First-principles data

Ru2CoNi3Al6 [P4mm], neutral antisite Al on the Ni sublattice (next to 8 Al, 5 Ni and 1 Ru), 48-atom cell, from the pure elements / SevenNet-0 (machine-learned potential) / energy of formation: 1.22 eV
Ga3AlP3Sb [Pmm2], neutral P-on-Sb antisite, 32-atom cell, from the pure elements / DFT-HSE06 (remark: doubtful: it includes the strain energy of another functional's geometry) / energy of formation: -0.78 eV
MgLa2Y [C2/m], neutral Mg-on-Y antisite, 32-atom cell, from the pure elements / MACE-MPA-0 (machine-learned potential) / energy of formation: 0.00 eV
La3Rh9B2Ge [P-3m1], neutral B vacancy, 30-atom cell, from the pure elements / DFT-r2SCAN / energy of formation: 1.50 eV
Ti2VMo5 [I4/mmm], neutral vanadium vacancy, 32-atom cell, from the pure elements / DFT-HSE06 (remark: doubtful: it includes the strain energy of another functional's geometry) / energy of formation: 3.76 eV
CaYSeS [R3m], neutral Y interstitial, 28-atom cell, from the pure elements / r2SCAN+D3(BJ)-ATM+SOC (remark: doubtful: it includes the strain energy of another functional's geometry) / energy of formation: 5.33 eV
Rb4Zn2PbSn [Amm2], neutral antisite Sn on the Pb sublattice, 32-atom cell, from the pure elements / DFT (LDA) (remark: doubtful: it includes the strain energy of another functional's geometry) / energy of formation: -0.06 eV
YAuSi [P6_3mc], neutral Y vacancy, 24-atom cell, from the pure elements / DFT-HSE06 (remark: doubtful: it includes the strain energy of another functional's geometry) / energy of formation: 4.43 eV
V2CoAl [I4/mmm], neutral V vacancy (next to 5 Al, 4 Co and 5 V), 32-atom cell, from the pure elements / DFT-PBEsol / energy of formation: 3.02 eV
ScAl2Si [I-4m2], neutral Sc vacancy, 36-atom cell, from the pure elements / DFT (LDA) (remark: doubtful: it includes the strain energy of another functional's geometry) / energy of formation: 2.58 eV
MgPtPdAu [Pmmm], neutral antisite Pd on the Pt sublattice, 32-atom cell, from the pure elements / DFT-HSE06 (remark: doubtful: it includes the strain energy of another functional's geometry) / energy of formation: -0.09 eV
MgScNi4 [F-43m], neutral Sc-on-Mg antisite, 24-atom cell, from the pure elements / MS1 (remark: doubtful: it includes the strain energy of another functional's geometry) / energy of formation: -0.56 eV